DFT results

| compound | symmetry | case | theory | remark | total magnetic moment per cell [Bohr magnetons] | largest local spin magnetic moment μ_spin [Bohr magnetons] |
|---|---|---|---|---|---|---|
| ordered Sn0.25Si0.75O2 | C2, monoclinic | neutral Si vacancy (VSi) (site 2 of 2), 24 atoms per supercell | PBE+D3 | - | 4 | 0.924 |
| InGaAl4P6 (indium gallium aluminum phosphide) | C222, orthorhombic | neutral P vacancy (VP) (next to 4 Al), 24 atoms per supercell | DFT-LDA | doubtful | 0.481 | 0.104 |
| paradamite (AsHO5Zn2) | - | Si substitutional on As (SiAs), substitution level 1/4 | DFT-LDA | doubtful | 0.479 | 0.075 |
| MnAl2Te4 | Fmm2 | Ga substituting for Mn, 1 in 4 | GGA-PBEsol | doubtful: the moment doesn't fit the electron count, so bands are partly filled on this k-mesh | 4.623 | 4.029 |
| carbon | - | substitutional N (NC) in a sheet, with 5.56% nitrogen and +1.5% equibiaxial strain in the sheet plane | SCC-DFTB+LJ (tight binding) | doubtful: the moment doesn't fit the electron count, so bands are partly filled on this k-mesh | 0.537 | 0.084 |
| Li2TaNbO6 | R3 | neutral Li-on-Ta antisite, 40-atom cell | r²SCAN | - | 4 | 0.874 |
| thortveitite-type magnesium pyroarsenate | C2/m, monoclinic | Si substitutional on As (SiAs), substitution level 1/6 | r2SCAN+D3(BJ) | - | 1 | 0.361 |
| BiSbSeTe2 | - | Cl substitutional on Se (ClSe) in a sheet, substitution level 1/4 | GGA-PBE | doubtful | 0.274 | 0.018 |
| InGaAl2O6 (indium gallium aluminum oxide) | R3, rhombohedral | neutral Ga vacancy (VGa), 40 atoms per supercell | GGA-PBE | - | 2.998 | 0.368 |
| monoclinic BiVO4 | C2/c | Sn substituting for Bi, 1 in 4 | GGA-PBEsol | doubtful: the moment doesn't fit the electron count, so bands are partly filled on this k-mesh | 0.768 | 0.219 |
| TiSiC2 | P3m1 | Al substituting for Si (site 4 of 4), 1 in 12 | r²SCAN | doubtful | 0.359 | 0.034 |
| ordered Ga0.5Al0.5N | P3m1, trigonal | neutral Ga vacancy (VGa) (site 3 of 3), 48 atoms per supercell | GGA-PBEsol | - | 2.979 | 0.249 |
| HgZnSeSO8 | Pm | F substituting for O (site 2 of 6), 1 in 16 | revPBE | - | 0.926 | 0.137 |
| rhombohedral tricalcium silicate | R3m, rhombohedral | Na substitutional on Ca (NaCa) (site 3 of 3), substitution level 1/9 | AM05 | - | 1 | 0.489 |
| Fe3Al2Si3 (iron aluminum silicide) | P-1, triclinic | Bi substitutional on Si (BiSi) (11-fold site), substitution level 1/12 | GGA-PBEsol | - | 0.996 | 0.363 |
| dipotassium tungstate | P-1, triclinic | Nb substitutional on W (NbW), substitution level 1/4 | r²SCAN | - | 0.999 | 0.635 |
| Cd2Zn2S3Se | P3m1 | Au substituting for Cd (next to 1 S and 3 Se), 1 in 8 | mBJ | doubtful: the moment doesn't fit the electron count, so bands are partly filled on this k-mesh | 0.778 | 0.167 |
| cubic cadmium telluride | - | Mn substitutional on Cd (MnCd), substitution level 1/16 | GGA-PBEsol | - | 5.002 | 4.150 |
| GST124 | - | Pb substitutional on Sb (PbSb) (site 2 of 2) in a sheet, with 12.5% lead | DFT-LDA | doubtful | 0.002 | 0.000 |
| As4GaIn4Sb | Cm, monoclinic | neutral As vacancy (VAs) (site 3 of 4), 30 atoms per supercell | GGA-PBEsol | doubtful | 0.238 | 0.024 |
| Mo3VS8 (molybdenum vanadium sulfide) | P-6m2, hexagonal | Br substitutional on S (Br_S) (site 2 of 4), with 12.5% bromine | LDA (VWN) | - | 0.000 | 0.000 |
| GeO8Zr3 | I-42m, tetragonal | Ta substitutional on Zr (TaZr) (4-fold site), substitution level 1/6 | GGA-PBEsol | - | 0.969 | 0.505 |
| Ge2N3Na | Cmc21, orthorhombic | Si substitutional on N (SiN) (4-fold site), substitution level 1/18 | optB88-vdW | - | 1 | 0.235 |
| ordered Ga0.5Al1.5O3 | R3, rhombohedral | Cd substitutional on Ga (CdGa), substitution level 1/4 | r²SCAN | - | 1 | 0.115 |